Within hybrid DFT (HSE06), monoclinic HfZrO4 (P2/c) is found to have a theoretical band gap of 6.12 eV.

rhombohedral Tl3CaHgTa3O14 (R-3m) was studied in DD-RSH-CAM with spin-orbit coupling, where its theoretical band gap equals 2.39 eV.

Ag2BiF5 (Pnma) was studied in hybrid DFT (HSE06), where its theoretical band gap equals 4.38 eV.

Within hybrid DFT (HSE06), Gd15Ti9O40 (Pm) is found to have a theoretical band gap of 2.66 eV.

Within DFT (r2SCAN), trigonal Co3Zn4 (P-3m1) is found to have a theoretical band gap of 0.00 eV.

Within r²SCAN+rVV10, Se2S7 (P31) is found to have a theoretical band gap of 2.20 eV.

Within hybrid DFT (HSE06), Ba3VSe5 (I4/mcm) is found to have a theoretical band gap of 1.24 eV.

Within HSEsol, monoclinic K2TlSc3O6 (C2/m) is found to have a theoretical band gap of 3.76 eV.